DFT results

| formula | symmetry | case | theory | remark | surface energy [J/m2] |
|---|---|---|---|---|---|
| enargite-type copper selenophosphate (120) surface | - | - | DFT-r2SCAN | - | 0.2 |
| BaMgO2 | R-3m | (11-23) surface, another cut | DFT-r2SCAN | may be polar | 0.4 |
| In2SbTe3 (103) surface | Immm | - | RPBE | - | 0.1 |
| Hg2In2S (11-23) surface | R-3m | - | r2SCAN+rVV10 | - | 0.5 |
| Li2Sn2S3 (10-1) surface | C2/m | - | r2SCAN+rVV10 | - | 0.4 |
| Sr3P4 | Fdd2 | (100) surface | r2SCAN+rVV10 | - | 0.8 |
| diindium sulfide (10-17) surface | R-3m | - | r2SCAN+rVV10 | perhaps lowered by a distortion | 0.4 |
| Y15RuAu16 (311) surface | Fm-3m | - | DFT-r2SCAN | - | 1.1 |
| L10 TiGa (110) surface | - | - | DFT (LDA) | - | 1.8 |
| B2 FeRh | Pm-3m | (110) surface | DFT-r2SCAN | - | 2.1 |
| GeC6P2H18Cl4 (100) surface | P2_1/c | - | r2SCAN+rVV10 | - | 0.1 |
| CuC6O4N6H4 | P21/c | (010) surface | r2SCAN+rVV10 | - | 0.2 |
| Pt31HfS32 (001) surface | Imm2 | - | DFT-r2SCAN | - | 1.1 |
| Na8Tl7Ni8InF48 (0001) surface | P312 | - | DFT-r2SCAN | may be polar | 0.5 |
| Sc3Tc | P63/mmc | (20-21) surface | DFT-r2SCAN | - | 1.2 |
| orthorhombic perovskite lanthanum orthochromite (001) surface | - | - | DFT-r2SCAN | - | 1.6 |
| triclinic potassium gadolinium double molybdate (001) surface | - | - | DFT-r2SCAN | - | 0.2 |
| Li2SnSiS4 (101) surface | I-42m | - | DFT-r2SCAN | - | 0.3 |
| La27MnIr17 (01-1) surface | P1 | - | DFT-r2SCAN | - | 0.8 |
| Ca7NbSi2N9 (-123) surface | P-1 | - | DFT-r2SCAN | - | 1.0 |
| BaPbP (210) surface | P4/nmm | - | DFT-r2SCAN | - | 0.5 |
| Pd13Al2 (221) surface | P-1 | - | DFT-r2SCAN | - | 1.5 |
| cubic perovskite cesium cadmium tribromide (211) surface | Pm-3m | - | r2SCAN+rVV10 | - | 0.3 |
| CsSm2CuSe4 (131) surface | Cmcm | - | DFT-r2SCAN | - | 0.5 |